Calculated properties

Crystal; Case; Method; Remark; Result
the gas-phase ligand exchange RhCl(PF3)2 + Si2H6 → RhH(PF3)2 + SiH3SiH2Cl; -; PBE0-D3(BJ)//ωB97X-D3(BJ); not checked against measurements; reaction enthalpy at 298 K 10.4 kJ/mol
indium nitride; H_N center, defects of charge +2 at 1×10²⁰ cm⁻³, 300 K, single-mode relaxation time approximation, no scattering by free electrons or holes; HSE06 (partly with r2SCAN force constants) + T-matrix and Boltzmann transport; "the same calculation in r2SCAN missed its lab check on dopants that give free carriers; the defect's scattering is probably a little low; rough, as an atom is too loosely held to be harmonic"; "phonon frequency (below which 50% of the heat is carried) 2.0 THz; phonon mean free path (below which 50% of the heat is carried) 79 nm"
nonpolar o-phase (Pbcn) ZrO2 (010) film with 8 layers of metal ions and vacuum on both sides; 5.0 x 5.6 x 5.2 Å reference cell for hkl, uncovered surfaces; r2SCAN on r2SCAN+rVV10 geometries; "not checked against measurements; the Pbcn crystal isn't quite a minimum; the film left that phase as it relaxed, and what it became depends on the search"; "excess energy per surface area (mean of both faces, relative to the crystal) 1.172 J/m²; energy relative to the bulk monoclinic (P21/c) phase 364.2 meV per cation; magnitude of the difference between its faces' vacuum levels 0.00 eV"
F dopant on the O site at the 180° (100) domain wall in orthorhombic Pca2_1 Hf0.5Zr0.5O2; with the tetragonal pattern reversed and the polar layers in register, cations ordered in planes that alternate along c, charge +1, defect at (0.25, 0.75, 0.25) of the non-polar parent's cell, 3-fold O site, one defect per 51 Å² of wall; r2SCAN+rVV10; "not checked against measurements; uncorrected for its images' field, which can attract the wall"; "binding energy to the wall (positive if they attract) 0.293 eV; size of its energy difference between the two domains 0.004 eV"
tungsten ad-atom on a single freestanding sheet of 2H-phase MoTe2; -; HSE06; "the same atoms are lower as another defect; such values missed their lab check"; "transition level above valence band (+1/0) 0.54 eV; transition level below conduction band (+1/0) 1.03 eV; transition level relative to the vacuum level (+1/0) -4.67 eV"
Ge(100) 2×1 with both atoms of every dimer bearing one Cl; "etch step (*Ge)GeCl3 + Cl2(g) → *GeCl + GeCl4(g) (Cl2 breaking the last Ge-Ge back bond; once the site has reacted with 2 Cl2), periodic surface cell, 1.28 nm² in area"; RPBE//r2SCAN+rVV10; "not checked against measurements; includes the strain of a crowded layer"; reaction energy (from the separated reactants to the separated products) -3.90 eV
MoCl on the (321) surface of molybdenum precovered with 7.2 chlorine atoms per nm²; slab area 1.11 × 10⁻¹⁴ cm² per cell; rev-vdW-DF2; "this method missed its lab check on clean surfaces; the layer rearranges into a higher form than its reference, and a lower one may exist; an adsorbed state may be short-lived"; "formation energy (against Mo(s), HCl(g) and H2(g)) -0.14 eV; change in adsorption energy from the clean surface (positive if weaker) 1.69 eV"
gas-phase reaction TiCl3(dmp) → TiCl3 + dmp; dmp: 3-dimethylaminopropyl; a collision-limit estimate on CCSD(T)//PBE0-D3(BJ); not checked against measurements; "log10 of an upper bound on the high-pressure rate constant in s⁻¹ (200 °C) -11.1; log10 of an upper bound on the high-pressure rate constant in s⁻¹ (300 °C) -5.5; log10 of an upper bound on the high-pressure rate constant in s⁻¹ (400 °C) -1.6"